DFT results

surface-fluorinated (-111)-oriented monoclinic HfO2 (fluorine areal density 18.3 nm⁻²), surface Hf atom (bonded to 4 F and 4 O; 2.3 Å below the adsorbate-free surface's top heavy atom) beside intact adsorbed AlMe2Cl, coverage = 0.76/nm2; PBEsol ΔSCF on r²SCAN+rVV10 geometries (remark: its lab check passed, but had no case like this; the surface is metastable, as it has a lower form; a bond of the surface opens; less sure, as electrons probably drifted into a level that the hole pulls down; less sure for a transition metal in a compound); core-level Hf 4f7/2 binding-energy shift (relative to the substrate's own line): 1.14 eV